At the PBEsol+D4+SOC level, Sb3Te4 (space group P6_3/m, #176) (on the lattice of Sb3Se4) shows an electronic DOS in a window of about ±0.4 eV centered on the Fermi energy of 0.487 states/eV per atom.